Calculated properties

DFT (r2SCAN) run on InGaZnO₄ with an amorphous structure, O atom (bonded to 1 In, 1 Ga and 1 Zn; 3.90 Å from the defect) at an O vacancy holding one H (charge +1; as H on metal; the missing O was bonded to 3 In; nearest metals In at 2.0 Å, In at 2.1 Å, In at 2.3 Å, Zn at 3.1 Å and In at 3.1 Å) (remark: such values missed their lab check; a learned potential made the glass) finished: quadrupole coupling C_Q of ¹⁷O = 4.30 MHz, field-gradient asymmetry η = 0.51
r2SCAN with semicore states run on Ga₂O₃ with an amorphous structure, O atom (bonded to 3 Ga at 1.82 to 1.85 Å), quenched, defect-free, sample ID 3 (remark: such values missed their lab check; a learned potential made the glass) finished: quadrupole coupling C_Q of ¹⁷O = 5.53 MHz
r2SCAN with semicore states run on amorphous In-Ga-Zn oxide (In:Ga:Zn = 5:1:6), O atom (bonded to 1 In and 3 Zn at 1.99 to 2.25 Å), defect-free, quenched sample 4 (remark: such values missed their lab check; a learned potential made the glass) finished: quadrupole coupling C_Q of ¹⁷O = -1.30 MHz
HSE06 on r2SCAN geometries run on In-Ga-Zn oxide (amorphous, 2:1:1 metal atomic ratio), O atom (bonded to 2 In and 2 Ga at 1.99 to 2.17 Å), quenched, defect-free, sample ID 2 (remark: such values missed their lab check; a learned potential made the glass) finished: quadrupole coupling C_Q of ¹⁷O = 2.03 MHz